Calculated properties

SCAN+rVV10 run on (101̄0)-oriented MgScGa surface (P6₃/mmc, hexagonal), 8.2 Å slab (remark: doubtful: it includes the strain energy of another functional's geometry) finished: surface energy = 1.79 J m-2
SevenNet-0 (machine-learned potential) run on Ga6AlCN6 (C2221), far pair finished: energy change ΔE on forming the pair from isolated defects = 0.098 eV
GGA-PBEsol run on (001)-oriented Ir₂Rh surface (I4₁/amd, tetragonal), 5.7 Å slab finished: mean density of states in a window of roughly ±0.2 eV centred on E_F = 1.393 states/eV per atom
BLYP run on Sc2IrPt3 (R-3m) (remark: doubtful: it includes the strain energy of another functional's geometry) finished: heat of formation = -0.87 eV/atom
HSE06 run on LaRhGe2 (Cmcm), (001) surface, 8.7 Å film finished: mean density of states in a window of roughly ±0.2 eV centred on E_F = 0.444 states/eV per atom
MS2 run on fluorite-type PtSn₂, vanadium substituting for Sn, 1 out of 16 finished: mean density of states in a window of roughly ±0.4 eV centred on E_F = 0.371 states/eV per atom, spin polarisation in the vicinity of the Fermi level = 11.50 %, total spin magnetic moment of the cell = 2.359 μB, largest atomic spin magnetic moment = 2.157 μB
HSE06 run on (110)-oriented RuRhPt₂Al₄ surface (P4mm, tetragonal), 6.5 Å slab (remark: doubtful: it includes the strain energy of another functional's geometry) finished: surface energy = 1.68 J m-2
r²SCAN run on LuCu₂Si₂ (I4/mmm, tetragonal), neutral missing Si atom, calculated in a cell of 25 atoms finished: average outward displacement of the defect's nearest neighbors = -0.107 Å, greatest distance moved by any host atom = 0.221 Å